Simulation summary

HSE gives tetragonal Rh3Ir5 [I-4m2] a calculated energy band gap of 0.00 eV. r²SCAN gives CuCN2 [R-3m] (-3% uniaxial strain along [0001]) a calculated energy band gap of 0.00 eV. rSCAN predicts that orthorhombic TiNbMo3Al3 [Pmm2] (+1.5% shear strain between [100] and [001]) has an electronic DOS in a window of about ±0.2 eV centered on the Fermi energy of 0.630 states/eV per atom. BEEF-vdW gives trigonal tin dibromide (SnBr2) [P-3m1] a volume per atom of 38.0 Å^3/atom. HSEsol+SOC predicts that VMoWReSe8 [Pmm2] has an electronic DOS in a window of about ±0.4 eV centered on the Fermi energy of 0.293 states/eV per atom. MS1 gives Be2Zn5S7 [R3m] (remark: doubtful: it includes the strain energy of another functional's geometry) a formation energy from the elements of -0.86 eV per atom. r²SCAN+D4 predicts that rhombohedral CdBi2S4 [R-3m] (remark: doubtful: it includes the strain energy of another functional's geometry) has a formation energy from the elements of -0.56 eV per atom. GGA-PBEsol gives rhombohedral CsCoS2 [R3m] a volume per atom of 19.8 Å^3/atom. r²SCAN predicts that W4N3 [Cmmm] has a volume per atom of 11.1 Å^3/atom. GGA-PBEsol gives tetragonal Lu3O4Br [P4/mmm] an average electron effective mass of 0.33 mₑ. GGA-PBEsol gives orthorhombic CoRh3Cu4Al8 [Imm2] (+1.5% biaxial strain in the (001) plane) a volume per atom of 13.2 Å^3/atom. GLLB-SC gives hexagonal PbCdSe2 [P63mc] (-1.5% uniaxial strain along [11-20]) (remark: doubtful) an average electron effective mass of 0.30 mₑ. rVV10 predicts that tetragonal TiFe2Ga [P4/mmm] has an elastic stiffness constant C12 of 107.8 GPa, an elastic stiffness constant C13 of 144.2 GPa, an elastic stiffness constant C33 of 234.0 GPa, an elastic stiffness constant C44 of 111.7 GPa, a largest local spin magnetic moment μ_spin of 0.571 μ_B and a magneto-crystalline anisotropy energy per atom (positive values indicate an easy axis) of -0.003 meV per atom. optB88-vdW predicts that rhombohedral NbMoN2 [R-3m] (at 9 GPa) has a calculated energy band gap of 0.00 eV. PBE+U gives orthorhombic BaLa2Mn2O7 [Cmcm] a formation energy from the elements of -3.03 eV per atom. HSE06+D3 gives monoclinic CuNCO [P21/m] a min. O–1NN distance of 1.179 Å and a longest O–X distance (X = first-shell neighbor) of 1.179 Å. GGA-PBEsol gives rhombohedral Na2InBiCl6 [R3] (on the lattice of Na2InBiBr6) a calculated Eg (direct) of 2.795 eV. r²SCAN+D3(BJ) gives tetragonal stannic sulfide (SnS2) [P42/nmc] an elastic stiffness constant C33 of 24.08 GPa, an elastic stiffness constant C44 of 12.49 GPa and a Hill-averaged Poisson ratio of 0.281. PET-OMat-S (machine-learned potential) gives NaAlSTe [I212121] a volume per atom of 28.2 Å^3/atom. HSE gives tetragonal Zr4NO [I41md] (-3% uniaxial strain along [001]) (remark: doubtful: the average over energy may be far from the value at the Fermi level itself, and can even change the other way) an electronic DOS in a window of about ±0.4 eV centered on the Fermi energy of 0.345 states/eV per atom. LDA predicts that cubic Hf3Sn [Pm-3m] has an elastic stiffness constant C44 of 87.99 GPa, a Hill-averaged Poisson ratio of 0.327, a polycrystalline longitudinal elastic wave velocity vl of 3.815 km/s, a transverse elastic wave velocity in the polycrystal of 1.934 km/s and a ΘD (elastic) of 236.6 K. LDA+U gives SrCrF4 [I4/mcm] (spins alternating (101) planes) a largest local spin magnetic moment μ_spin of 3.567 μ_B. PET-OMat-S (machine-learned potential) predicts that hexagonal Cr5Ge3C [P63/mcm] (-2.4% uniaxial strain along [0001]) has a volume per atom of 11.9 Å^3/atom. HSE gives monoclinic AlInTa2O8 [Cm] a density of 6.716 g/cm³, a mean nearest-neighbor separation of 1.906 Å, a cell parameter a of 12.71 Å, a b-axis length of 3.843 Å, a cell length c of 6.693 Å and a conventional unit-cell parameter β of 107.2 degrees.